Task: estimate the PBEsol+DMFT result for AlIrRhZn (F-43m).
Answer: max. long-lived d moment (PM state) 0.031 μ_B, largest instantaneous d-shell magnetic moment 1.105 μ_B and quasiparticle mass renormalisation 1.044